Simulation summary

| formula | symmetry | system | theory | result |
|---|---|---|---|---|
| cubic perovskite MnRbF3 | - | Cr_Mn defect, 1 in 8 | DFT (LDA) | total magnetization of the cell 1 Bohr magnetons; maximum spin magnetic moment on a single atom 4.309 Bohr magnetons |
| ordered Ga0.2Al0.8Sb(100) slab | Imm2, no. 44 | 8.7 Å film | DFT-PBEsol | IP 4.8 eV |